1. added Mg atom in hydrogenated amorphous silicon carbide with 42% H (SiC:H), q = +1, E_F = E_g/2 above the VBM, average of the lowest-energy sites of all cells: DD-PBE0 on r²SCAN geometries (remark: not checked against measurements; the glass is a bond-switching model; charge or spin leaves the guest in some cells) solution energy (atomic Mg reference) 0.65 eV
2. WC (space group P-6m2), Ni on W's site, rich limits set by the pure elements or spontaneous vacancies, ignoring other compounds: optB86b-vdW on r²SCAN geometries (remark: not checked against measurements) solution energy of Ni under W-rich conditions, relative to bulk Ni 3.41 eV, solution energy of Ni under C-rich conditions, relative to bulk Ni 2.92 eV
3. additional magnesium atom in the amorphous Ti42C17N41 matrix, optimized from starting points in the largest free-volume pockets, avg. over sites: RPBE on r²SCAN geometries (remark: not checked against measurements; a learned potential made the glass) solution energy referenced to bulk Mg -0.46 eV
4. Ti2N (space group P42/mnm), Ge on N's site: RPBE on r²SCAN geometries (remark: not checked against measurements) heat of solution of germanium (references: bulk Ge, N2) 5.29 eV
5. trigonal Ta2C (space group P-3m1), point defect Ag_i: PBEsol on r²SCAN geometries (remark: not checked against measurements; a lower, disordered structure isn't counted) solution energy of Ag relative to bulk Ag 7.99 eV
6. additional copper atom in the amorphous Ta50N32O18 matrix, optimized from starting points in the largest free-volume pockets, avg. over sites: PBEsol on r²SCAN geometries (remark: not checked against measurements; a learned potential made the glass; the glass settled further at some sites) solution energy referenced to bulk Cu 1.00 eV
7. hexagonal Ti2AlN (space group P63/mmc), point defect Ru_i: optB86b-vdW on r²SCAN geometries (remark: not checked against measurements) solution energy of Ru relative to bulk Ru 1.61 eV
8. additional silicon atom in the amorphous Ta50C25N25 matrix, optimized from starting points in the largest free-volume pockets, avg. over sites: PBEsol on r²SCAN geometries (remark: not checked against measurements; a learned potential made the glass; the glass settled further at some sites) solution energy referenced to bulk Si 0.24 eV